| Crystal | Symmetry | Case | Method | Result |
|---|---|---|---|---|
| Ga2Cu2TeSe3 | C2 | - | r²SCAN | gravimetric heat capacity at constant volume (298 K) 0.301 J/g·K |
| NiAs-type nickel polonide | - | - | PBEsol with spin–orbit coupling | energy below which phonons contribute half of the electrical resistivity at 77 K 11 meV |
| ordered W0.75Mo0.25 | Immm | - | r²SCAN | pressure derivative of the highest mode frequency 1.5 cm-1/GPa; mode Grüneisen parameter γ of the highest optical phonon 1.82; minimum phonon Gruneisen parameter with a low-frequency cutoff of 50 cm-1 1.0; elastic bulk modulus 307 GPa |
| anti-K2NiF4-type K4OBr2 | - | electron carriers | HSE06 with spin–orbit coupling | thermoelectric power at 900 K and a carrier density of 1e+18 cm⁻³ -526 μV/K; thermoelectric power at 900 K and a carrier density of 1e+19 cm⁻³ -330 μV/K; thermoelectric power at 900 K and a carrier density of 1e+20 cm⁻³ -150 μV/K |